Computed values

formula	case	method	remark	substitutional hydrogen energy relative to the most stable hydrogen state there [eV]	energy difference between interstitial H and the most stable state of H there [eV]
H diffusion along the coincidence interface of Ir(111) with two sheets of graphene	matched at 13:16 surface cells, rotated by 13.9°, graphene strained by -0.5% and -0.5%	r²SCAN+rVV10	the same calculation in r2SCAN missed its lab check; an idealized interface	1.47	0.00